Crystal; Space group; Method; Remark; avg. Fermi velocity vF [10⁵ m/s]
tetragonal ZrIr2In; P4/mmm, tetragonal; r²SCAN; doubtful; 6.059